1. Cu6Hg3As4S12 in R3, As on Cu's site, site 9b at 0.03 0.6 0: r²SCAN with HSE06 band edges (remark: further charges may be stable) double donor level (+2/+1) above Ev 0.30 eV, double donor level (+2/+1) below Ec 0.95 eV, donor level (+1/0) above Ev 0.38 eV, donor level (+1/0) below Ec 0.87 eV
2. Ga4TiO8 in C2/m, O self-interstitial (O_i), growth conditions most conducive to defect formation: r²SCAN with HSE06 band edges energy of defect formation with the Fermi level at the gap centre 3.05 eV
3. In6WO12 in R-3, Sn on In's site: HSE06 (remark: further charges may be stable) donor level (+1/0) above Ev 3.64 eV, donor level (+1/0) below Ec 0.12 eV
4. (110)-oriented Ga7AlP8 surface in F-43m, Ga3AlP4 termination above Ga4P4, from the bulk band edges: HSE06 valence band maximum below the vacuum level 5.8 eV
5. wurtzite GaN in P63mc, Cd-Ca pair (Cd_Ga–Ca_Ga): HSE06 (remark: shallow levels aren't counted) q_max (most positive stable charge) 1 e, lowest stable q -2 e
6. C10H14CuIS2 in C2/m: r²SCAN+rVV10 calculated smallest direct gap including spin–orbit coupling (SOC) 2.17 eV
7. AgBi2Se3Cl in P21/m, vacancy on the Cl sublattice (V_Cl): r²SCAN+rVV10 with HSE06 band edges donor level (+1/0) above Ev 1.10 eV, donor level (+1/0) below Ec 0.00 eV
8. (210)-oriented cubic CaTiO3 surface, TiO2 termination above CaO, from the bulk band edges: HSE06 valence band maximum below the vacuum level 6.6 eV